Simulation summary

Task: estimate the ωB97M-V//ωB97X-D3(BJ) result for the gas-phase dissociative ionization e⁻ + MoCpH(CO) → MoH(CO) + Cp⁺ + 2 e⁻ (remark: not checked against measurements).
Answer: thermochemical threshold energy at 0 K 12.28 eV

Q: What does B2GP-PLYP-D3(BJ)//ωB97X-D3(BJ) give for the gas-phase dissociative electron attachment e⁻ + Si(vinyl)2 → Si(vinyl)⁻ + C2H3 (remark: not checked against measurements)?
A: The thermochemical threshold energy at 0 K is 2.62 eV.

Task: estimate the CCSD(T)//ωB97X-D3(BJ) result for the gas-phase dissociative ionization e⁻ + MeCH=NH → HCNH⁺ + CH3 + 2 e⁻ (parent molecule: ethanimine).
Answer: thermochemical threshold energy at 0 K 10.80 eV

Task: estimate the ωB97M-V//ωB97X-D3(BJ) result for the gas-phase dissociative electron attachment e⁻ + SiMe3(nPr) → SiMe2(nPr)⁻ + CH3 (remark: not checked against measurements).
Answer: thermochemical threshold energy at 0 K 3.02 eV

Q: What does CCSD(T)//ωB97X-D3(BJ) give for the gas-phase dissociative ionization e⁻ + SiMe2(NH2)2 → SiMe(NH2)2 + CH3⁺ + 2 e⁻ (remark: not checked against measurements)?
A: The thermochemical threshold energy at 0 K is 13.77 eV.

Task: estimate the B2GP-PLYP-D3(BJ)//ωB97X-D3(BJ) result for the gas-phase DEA reaction CF3I + e⁻ → CF2I + F⁻ (remark: not checked against measurements).
Answer: thermochemical threshold energy at 0 K 1.66 eV

Task: estimate the r²SCAN-D4//ωB97X-D3(BJ) result for the gas-phase dissociative electron attachment e⁻ + Zr(OtBu) → Zr + OtBu⁻ (remark: not checked against measurements; an atom's spin-orbit lowering may be too small).
Answer: thermochemical threshold energy at 0 K 3.14 eV

Task: estimate the PBE0-D3(BJ)//ωB97X-D3(BJ) result for the gas-phase DEA channel PO(OH)2 + e⁻ → P(OH)2⁻ (as loosely bound fragments) + O (remark: not checked against measurements; a ground state's spin is unsure).
Answer: thermochemical threshold energy at 0 K 4.74 eV

Task: estimate the ωB97M-V//ωB97X-D3(BJ) result for the process e⁻ + Co(CO)2(NO)(N2) → Co(CO)2(NO)⁻ + N2 (DEA, gas phase) (remark: not checked against measurements; spin-contaminated).
Answer: thermochemical threshold energy at 0 K -1.10 eV

Task: estimate the ωB97M-V//ωB97X-D3(BJ) result for the gas-phase dissociative ionization e⁻ + MeCH=NH → CH2CHNH + H⁺ + 2 e⁻ (parent molecule: ethanimine).
Answer: thermochemical threshold energy at 0 K 17.34 eV

Task: estimate the CCSD(T)//ωB97X-D3(BJ) result for the gas-phase dissociative ionization e⁻ + InH(NEtMe) → In(NEtMe) + H⁺ + 2 e⁻ (remark: not checked against measurements).
Answer: thermochemical threshold energy at 0 K 14.62 eV

Task: estimate the r²SCAN-D4//ωB97X-D3(BJ) result for the gas-phase ion-pair formation e⁻ + InMe(NEtMe) → In(NEtMe)⁺ + CH3⁻ + e⁻ (remark: not checked against measurements).
Answer: thermochemical threshold energy at 0 K 7.59 eV

Q: What does PBE0-D3(BJ)//ωB97X-D3(BJ) give for the gas-phase dissociative ionization e⁻ + ZrF2(NMe2)2 → ZrF(NMe2)2⁺ + F + 2 e⁻ (remark: not checked against measurements)?
A: The thermochemical threshold energy at 0 K is 12.37 eV.

Task: estimate the B2GP-PLYP-D3(BJ)//ωB97X-D3(BJ) result for the gas-phase dissociative electron attachment e⁻ + SiMe(OMe) → SiMe + OCH3⁻ (remark: not checked against measurements).
Answer: thermochemical threshold energy at 0 K 3.22 eV

Task: estimate the PBE0-D3(BJ)//ωB97X-D3(BJ) result for the gas-phase dissociative ionization e⁻ + CH2=CF → CF + CH2⁺ + 2 e⁻ (parent molecule: 1-fluorovinyl radical) (remark: not checked against measurements).
Answer: thermochemical threshold energy at 0 K 15.94 eV

Task: estimate the CCSD(T)//ωB97X-D3(BJ) result for the gas-phase ion-pair formation e⁻ + Re(O)Me → ReO⁻ + CH3⁺ + e⁻ (remark: not checked against measurements; some of this molecule's thresholds have a large triples correction).
Answer: thermochemical threshold energy at 0 K 11.47 eV

Task: estimate the PBE0-D3(BJ)//ωB97X-D3(BJ) result for the gas-phase dissociative ionization e⁻ + InFBr → InF⁺ + Br + 2 e⁻ (remark: not checked against measurements).
Answer: thermochemical threshold energy at 0 K 11.28 eV

Q: What does B2GP-PLYP-D3(BJ)//ωB97X-D3(BJ) give for the gas-phase ion-pair formation e⁻ + SbCl2(OEt) → SbCl2⁻ + OEt⁺ (rearranged) + e⁻ (remark: not checked against measurements; a ground state's spin is unsure)?
A: The thermochemical threshold energy at 0 K is 7.64 eV.

Q: What does ωB97M-V//ωB97X-D3(BJ) give for the gas-phase dissociative electron attachment e⁻ + Mg(NH2)(OiPr) → Mg(NH2) + OiPr⁻ (remark: not checked against measurements)?
A: The thermochemical threshold energy at 0 K is 2.48 eV.

Task: estimate the ωB97M-V//ωB97X-D3(BJ) result for the gas-phase dissociative ionization e⁻ + W(iPr)Cl5 → WCl5 + iPr⁺ + 2 e⁻ (remark: not checked against measurements).
Answer: thermochemical threshold energy at 0 K 7.93 eV

Q: What does PBE0-D3(BJ)//ωB97X-D3(BJ) give for the gas-phase DEA reaction InH(OH) + e⁻ → In(OH) + H⁻ (remark: not checked against measurements)?
A: The thermochemical threshold energy at 0 K is 0.30 eV.

Task: estimate the B2GP-PLYP-D3(BJ)//ωB97X-D3(BJ) result for the gas-phase dissociative ionization e⁻ + Ru(dmae)2 → Ru(dmae)⁺ + dmae + 2 e⁻ (dmae: 2-dimethylaminoethoxo) (remark: not checked against measurements; a ground state's spin is unsure).
Answer: thermochemical threshold energy at 0 K 10.99 eV

Task: estimate the r²SCAN-D4//ωB97X-D3(BJ) result for the gas-phase dissociative electron attachment e⁻ + EtC≡CEt → CH3CH2CCCH2 + CH3⁻ (parent molecule: 3-hexyne) (remark: not checked against measurements).
Answer: thermochemical threshold energy at 0 K 2.93 eV

Task: estimate the ωB97M-V//ωB97X-D3(BJ) result for the gas-phase dissociative electron attachment e⁻ + CH2(SiMe3)2 → (CH3)2SiCH2Si(CH3)3 + CH3⁻ (parent molecule: bis(trimethylsilyl)methane) (remark: not checked against measurements).
Answer: thermochemical threshold energy at 0 K 3.96 eV

Task: estimate the ωB97M-V//ωB97X-D3(BJ) result for the gas-phase ion-pair dissociation e⁻ + MoCl2I → MoClI⁺ + Cl⁻ + e⁻ (remark: not checked against measurements).
Answer: thermochemical threshold energy at 0 K 8.78 eV

Task: estimate the PBE0-D3(BJ)//ωB97X-D3(BJ) result for the gas-phase dissociative electron attachment e⁻ + PMe2(NEt2) → PMe2 + NEt2⁻ (remark: not checked against measurements).
Answer: thermochemical threshold energy at 0 K 2.18 eV

Task: estimate the B2GP-PLYP-D3(BJ)//ωB97X-D3(BJ) result for the gas-phase dissociative ionization e⁻ + WEtF5 → WF5 + C2H5⁺ + 2 e⁻ (remark: not checked against measurements).
Answer: thermochemical threshold energy at 0 K 10.07 eV

Q: What does ωB97M-V//ωB97X-D3(BJ) give for the gas-phase dissociative ionization e⁻ + MoO2Cl(OH) → MoO2(OH) + Cl⁺ + 2 e⁻ (remark: not checked against measurements)?
A: The thermochemical threshold energy at 0 K is 17.16 eV.

Q: What does B2GP-PLYP-D3(BJ)//ωB97X-D3(BJ) give for ion-pair dissociation of gaseous RuBr into Ru⁺ and Br⁻ by electron impact (remark: not checked against measurements; an atom's spin-orbit lowering may be too small)?
A: The thermochemical threshold energy at 0 K is 7.15 eV.

Q: What does B2GP-PLYP-D3(BJ)//ωB97X-D3(BJ) give for the gas-phase dissociative electron attachment e⁻ + InCl2(NMe3) → InCl2⁻ + NMe3 (remark: not checked against measurements)?
A: The thermochemical threshold energy at 0 K is -2.14 eV.

Q: What does r²SCAN-D4//ωB97X-D3(BJ) give for the gas-phase DEA reaction SiFClI + e⁻ → SiFI + Cl⁻ (remark: not checked against measurements)?
A: The thermochemical threshold energy at 0 K is -0.43 eV.

Task: estimate the r²SCAN-D4//ωB97X-D3(BJ) result for the gas-phase dissociative ionization e⁻ + Si(NEtMe)(OMe)3 → Si(NEtMe)(OMe)2⁺ + OCH3 + 2 e⁻ (remark: not checked against measurements).
Answer: thermochemical threshold energy at 0 K 10.58 eV